one HF molecule on free-standing pristine hexagonal bilayer SiO2, at the transition state for passing through by r2SCAN+rVV10 => widening of the opening (mean in-plane move of the nearest O atoms away from the guest) -0.13 Å, widening of the opening (mean in-plane move of the nearest Si atoms away from the guest) 0.01 Å
lone H$_2$O molecule on free-standing graphene with an O_4-divacancy complex, i.e. 4 rim atoms replaced by O, at the transition state for passing through by r2SCAN+rVV10 => widening of the opening (mean in-plane move of the nearest atoms away from the guest) 0.14 Å